r2SCAN gives Ba4Cu3Ag3 (space group P2/m) (1 + 1 superlattice) a formation enthalpy of -0.08 eV per atom.

r²SCAN+D3(BJ) gives CdMgNSc (space group #13) (2:2 superlattice) a formation enthalpy of -0.07 eV per atom.

HSE06 predicts that NbCrN (space group P4/nmm) (remark: doubtful: it includes the strain energy of another functional's geometry) has a formation enthalpy of -0.55 eV per atom.

MACE-MPA-0 (machine-learned potential) gives GaHfNiPd (space group #216) a formation enthalpy of -0.61 eV per atom.

PET-MAD-S 1.6 (machine-learned potential) predicts that Hg<sub>3</sub>S<sub>2</sub>Se (space group #9) has a formation enthalpy of -0.24 eV per atom.

TM gives Ga<sub>2</sub>Ir (space group #12) (remark: doubtful: it includes the strain energy of another functional's geometry) a formation enthalpy of -0.44 eV per atom.

r²SCAN-L predicts that Hf4S2Se5Te (space group P3m1) (remark: doubtful: it includes the strain energy of another functional's geometry) has a formation enthalpy of -1.48 eV per atom.

TM predicts that Cr<sub>4</sub>HfNb (space group #216) (remark: doubtful: it includes the strain energy of another functional's geometry) has a formation enthalpy of -0.06 eV per atom.

SevenNet-0 (machine-learned potential) gives FePtMn2Co2Ni2 (space group Amm2) (1 + 1 superlattice) a formation enthalpy of -0.05 eV per atom.

HSE06 gives Hf2CSe (space group R3m) a formation enthalpy of -1.29 eV per atom.

PBEsol+D3(BJ) predicts that AlGaSSe<sub>2</sub> (space group #44) (1:1 superlattice) (remark: doubtful: it includes the strain energy of another functional's geometry) has a formation enthalpy of -0.69 eV per atom.

PBEsol predicts that CoGeSiV (space group #11) (2:2 superlattice) has a formation enthalpy of -0.37 eV per atom.

PBEsol predicts that ε-Fe<sub>3</sub>N (remark: doubtful) has a formation enthalpy of -0.18 eV per atom.

RPA@r²SCAN predicts that Mg2SiGeO6 (space group C2/m) (1 + 1 superlattice) has a formation enthalpy of -2.58 eV per atom.

r2SCAN gives CrHfSeZr (space group #51) (2:2 superlattice) a formation enthalpy of -0.44 eV per atom.

BEEF-vdW predicts that CoFeMoPt (space group #129) (1:1 superlattice) has a formation enthalpy of -0.10 eV per atom.

vdW-DF3-opt2 predicts that HfZrTiAlN (space group Amm2) (1 + 1 superlattice) (remark: doubtful: it includes the strain energy of another functional's geometry) has a formation enthalpy of -1.06 eV per atom.

PET-MAD-S 1.6 (machine-learned potential) predicts that Ag<sub>2</sub>Au (space group #164) has a formation enthalpy of -0.04 eV per atom.

r2SCAN gives ZrCuSiAs-type LaZnAsO (space group P4/nmm) a formation enthalpy of -2.12 eV per atom.

PET-MAD-S 1.6 (machine-learned potential) gives AgCuMgSnTe<sub>4</sub> (space group #16) (1:1 superlattice) a formation enthalpy of -0.39 eV per atom.

SOGGA gives Ba<sub>2</sub>BiH<sub>2</sub>Mg<sub>2</sub>Sb (space group #99) (1:1 superlattice) a formation enthalpy of -0.69 eV per atom.

r2SCAN gives Cu<sub>2</sub>NiSr (space group #160) a formation enthalpy of -0.04 eV per atom.

r2SCAN predicts that ordered Pt<sub>3</sub>Al<sub>0.5</sub>Ga<sub>0.5</sub> (space group #166) (2:2 superlattice) has a formation enthalpy of -0.60 eV per atom.

r2SCAN gives Al<sub>4</sub>GaGeMn<sub>2</sub> (space group #187) (1:1 superlattice) (remark: doubtful) a formation enthalpy of -0.09 eV per atom.

MACE-MPA-0 (machine-learned potential) gives ordered Ta<sub>0.5</sub>Nb<sub>0.5</sub>As<sub>2</sub> (space group #13) (2:2 superlattice) a formation enthalpy of -0.52 eV per atom.

mBEEF predicts that L11 CuPt (remark: doubtful: it includes the strain energy of another functional's geometry) has a formation enthalpy of -0.20 eV per atom.

r2SCAN predicts that FeMnV<sub>4</sub>W<sub>2</sub> (space group #25) (remark: doubtful: the cells may be in different spin or electronic states, so their differences needn't come from the stated change) has a formation enthalpy of -0.07 eV per atom.

r2SCAN gives Au<sub>2</sub>Cu<sub>4</sub>Pd (space group #115) a formation enthalpy of 0.01 eV per atom.

LDA predicts that Cu2Al3 (space group P-3m1) (remark: doubtful: it includes the strain energy of another functional's geometry) has a formation enthalpy of -0.19 eV per atom.

mBEEF predicts that Ge<sub>4</sub>La<sub>2</sub>NiPt (space group #38) (1:1 superlattice) (remark: doubtful: it includes the strain energy of another functional's geometry) has a formation enthalpy of -0.94 eV per atom.

LDA predicts that CaMg<sub>2</sub>Sb<sub>2</sub> (space group #139) (remark: doubtful: it includes the strain energy of another functional's geometry) has a formation enthalpy of -0.58 eV per atom.

r2SCAN predicts that VCoGe2 (space group P4/nmm) has a formation enthalpy of -0.08 eV per atom.